Computed values

Formula & Case & Functional & Remark & Result \\
\hline
clean W(110) surface & bis(diethylamino)silane adsorbed on a full inhibitor layer of butanethiol (bound by BuSH → C4H9S* + ½ H2; 6.1 per nm²), 1.48 nm² cell & r2SCAN+rVV10 & not checked against measurements & molecular adsorption energy (negative if bound) -0.47 eV \\
clean Cu(111) surface & hydridodimethylaluminium adsorbed on a full inhibitor layer of aniline (bound by aniline → C6H6N* + ½ H2; 5.4 per nm²), less one molecule per cell,, 1.48 nm² cell & r2SCAN+rVV10 & not checked against measurements & molecular adsorption energy (negative if bound) -0.59 eV \\
bare amorphous HfO2 & reaction Ru(tmm)(CO)3 → Ru(tmm)(CO)2* + CO (Ru(tmm)(CO)3 = tricarbonyl(trimethylenemethane)ruthenium), 1.19 nm² cell, gas at 10 Pa & transition-state theory on ωB97M-V//r2SCAN+rVV10 & r2SCAN+rVV10 missed its lab check on sticking probabilities; one patch of a glass that a learned potential made; the adsorbed molecule has a nearly broken bond & log10 of the net rate per site in s⁻¹, ignoring competing reactions (150 °C) -3.3; log10 of the net rate per site in s⁻¹, ignoring competing reactions (250 °C) -2.9; log10 of the net rate per site in s⁻¹, ignoring competing reactions (350 °C) -2.5; log10 of the net rate per site in s⁻¹, ignoring competing reactions (450 °C) -2.3 \\
clean Ru(0001) surface & reaction TiI4 → TiI3* + I* at a full inhibitor layer of butanethiol (bound by BuSH → C4H9S* + ½ H2; 5.7 per nm²), 1.57 nm² cell & rev-vdW-DF2//r2SCAN+rVV10 & not checked against measurements; its electronic state is in doubt; the inhibitors move aside, over an unknown barrier; the top may be a constrained point on the way into the layer & transition-state energy (relative to the separated reactants) 3.62 eV \\
amorphous SiO2 with 4.1 OH per nm² & reaction O-[C10H23Si]* + HfCp(NMe2)3 → O-Hf(C5H5)(NMe2)2* + [C10H23Si]NMe2 (HfCp(NMe2)3 = (cyclopentadienyl)tris(dimethylamido)hafnium) at a full inhibitor layer of (dimethylamino)dimethyl(octyl)silane (bound by SiMe2(nOct)(NMe2) + H* → SiC10H23* + C2H7N; 2.8 per nm²), 1.45 nm² cell & ωB97M-V//r2SCAN+rVV10 & not checked against measurements; a higher saddle may lie on the way; an unconfirmed saddle; one patch of a glass that a learned potential made; the slab has a lower form & transition-state energy (relative to the separated reactants) 1.88 eV; activation barrier (from the adsorbed state) 3.12 eV \\
bare TiN(100) & reaction Ru(cymene)(chd) → Ru(cymene)* + chd* (Ru(cymene)(chd) = (1,3-cyclohexadiene)(p-cymene)ruthenium) at a full inhibitor layer of acetylacetone (enol) (bound by Hacac → C5H7O2* + ½ H2; 3.4 per nm²), less one molecule per cell,, 1.78 nm² cell, gas at 10 Pa & transition-state theory on r2SCAN+rVV10 & not checked against measurements; from a constrained structure, not a true saddle; its electronic state is in doubt; with estimated vibrations & log10 of the prefactor of the reaction from the adsorbed state in s⁻¹ (250 °C) 12.6; log10 of the rate constant of the reaction from the adsorbed state in s⁻¹ (250 °C) -33.8 \\